Calculated properties

Task: estimate the HSE12s result for CrAlH6 (space group R-3, no. 148).
Answer: computed VBM–CBM gap 2.96 eV

Q: What does PBEsol give for Hf3VN4 (space group Pmm2)?
A: The Debye characteristic temperature from elastic data is 525.1 K.

Q: What does PBEsol give for KIF2 (space group P6_3/mmc, no. 194) (remark: without LO-TO splitting)?
A: The highest Γ-point phonon frequency is 468 1/cm.

Q: What does HSE06 give for HfNbRuZn (space group I4/mmm) (remark: without LO-TO splitting)?
A: The highest Γ-point phonon frequency is 220 1/cm.

Q: What does r²SCAN give for A15 niobium metal?
A: The density is 8.335 g/cm^3, the average nearest-neighbor distance is 2.723 Å, the length of lattice vector a is 5.290 Å and the average distance between Nb and its 12 nearest neighbours is 3.024 Å.
When Nb (cubic, Im-3m) is measured, the density is 8.57 g/cm³ (298 K).

Q: What does r²SCAN give for ZrTiSi (space group Ima2, no. 46)?
A: The volume is 17.5 A^3/atom.

Q: What does HISS give for Mn3Pb (space group Fm-3m, no. 225) (remark: not the ground state)?
A: The volume is 22.1 A^3/atom.

Q: What does MACE-MPA-0+D3(BJ) (machine-learned potential) give for Rb2K2Sr3CaAs4 (space group Fmm2, no. 42)?
A: The bulk elastic modulus is 22 GPa.

Q: What does HSE06 give for SrAuP (space group Cmcm, no. 63)?
A: The computed VBM–CBM gap is 0.00 eV.

Q: What does PET-MAD-S 1.6 (machine-learned potential) give for ScPtGa (space group P-6m2, no. 187)?
A: The volume is 17.2 A^3/atom.

Task: estimate the r²SCAN result for Y4NS3 (space group Cmmm).
Answer: electron-phonon coupling constant λ 0.412 and electron mean free path at 300 K 5.905 nm

Task: estimate the LDA result for Bi2Cl2I3Br (space group P1, no. 1).
Answer: computed VBM–CBM gap 2.09 eV

Q: What does r²SCAN give for Ta2VSi2 (space group P4/mbm, no. 127)?
A: The formation energy per atom is -0.59 eV atom⁻¹.

Q: What does OFR2 give for AuGeSiP3 (space group Cm)?
A: The formation energy per atom is -0.08 eV atom⁻¹.

Q: What does r²SCAN+D3(BJ)-ATM give for scandium sesquisulfide (space group C2/m, no. 12) (uniaxial strain ∥ [010]: -1.5%)?
A: The one-third of the trace of the high-frequency dielectric tensor is 7.197 and the static refractive index n(0) averaged over directions is 2.683.

Q: What does PBEsol give for Sn2SbAs5 (space group Fmm2) (remark: doubtful: the cell and its end members may not have kept one structure)?
A: The energy relative to the composition-weighted average of SnSb3 and SnAs3 in their Pmm2 forms is -18.22 meV/atom.

Q: What does r²SCAN give for Sc2ZnGeO6 (space group R3, no. 146) (under +3.6% shear between [11-20] and [1-100])?
A: The average nearest-neighbor distance is 1.944 Å, the shortest bond length from Sc to its first coordination sphere is 2.045 Å and the maximum first-shell Sc–neighbour separation r_max is 2.181 Å.

Q: What does HSE06 give for Al2Ga3Sb2As3 (space group Cm)?
A: The computed VBM–CBM gap is 1.31 eV.

Task: estimate the r²SCAN result for vaesite (nickel disulfide).
Answer: density of states within about 0.4 eV of the Fermi energy 0.721 states/eV per atom, G_VRH 40.51 GPa, Young's modulus (Voigt–Reuss–Hill average) 108.5 GPa, elastic stiffness constant C11 140.9 GPa, elastic stiffness constant C12 97.99 GPa and elastic stiffness constant C44 61.87 GPa

Task: estimate the MACE-MPA-0 (machine-learned potential) result for Ga2Al2P3Sb (space group R3m, no. 160) (under +2.25% shear between [0001] and [1-100]).
Answer: lowest ω_opt(Γ) (< 0 if imaginary) 50.31 1/cm

Q: What does r²SCAN give for MnPd5 (space group P-62m, no. 189) (under +6.75% shear between [1-100] and [11-20]) (remark: not the ground state)?
A: The density of states within about 0.2 eV of the Fermi energy is 0.902 states/eV per atom, the spin polarisation near the Fermi level is -28.83 % and the largest atomic spin magnetic moment is 4.213 μ_B.

Task: estimate the HSE06 result for BeAl2Te3Se (space group P1, no. 1).
Answer: computed VBM–CBM gap 2.45 eV

Task: estimate the revTPSS result for InSbO4 (space group I-4) (remark: doubtful: it includes the strain energy of another functional's geometry).
Answer: formation energy per atom -1.16 eV atom⁻¹

Q: What does PBEsol give for ZrRhPdAg (space group Pmmm, no. 47)?
A: The density of states within about 0.2 eV of the Fermi energy is 0.207 states/eV per atom and the avg. Fermi velocity v_F is 3.910 10⁵ m/s.

Q: What does OFR2 give for Zn2SnTe2Se2 (space group P2, no. 3)?
A: The volume is 28.0 A^3/atom.

Q: What does HSE06 give for CaMgS2O8 (space group P-3m1, no. 164)?
A: The formation energy per atom is -2.21 eV atom⁻¹.

Task: estimate the r²SCAN result for Zr2CoSi2 (space group C2/m, no. 12).
Answer: density of states within about 0.2 eV of the Fermi energy 0.669 states/eV per atom

Q: What does PET-OMAD-S (machine-learned potential) give for Sr3SSe2 (space group Immm, no. 71)?
A: The formation energy per atom is -2.12 eV atom⁻¹.

Task: estimate the HSE06 result for MoTiSiGe3 (space group C2, no. 5) (biaxially strained by -1.5% in the (010) plane) (remark: doubtful).
Answer: strain energy 8.015 meV/atom

Q: What does PET-OMat-S (machine-learned potential) give for AlB4As5 (space group R3m, no. 160) (remark: without LO-TO splitting)?
A: The highest Γ-point phonon frequency is 676 1/cm.

Q: What does PBEsol give for Ge3P4 (space group P-43m, no. 215)?
A: The volume is 19.7 A^3/atom.

Q: What does HSE06 give for BaLa2SnO6 (space group R3, no. 146)?
A: The computed VBM–CBM gap is 4.80 eV.